r2SCAN+rVV10 predicts that Cs3ScCl6 (C2/c) has a mean Bader effective charge QB of Cs of 0.87 e, a mean Bader effective charge QB of Sc of 2.03 e and a mean Bader effective charge QB of Cl of -0.77 e.

r2SCAN+rVV10 predicts that RbTiPo2 (C2/c) has a magnetization M of 0.00 μ_B/atom.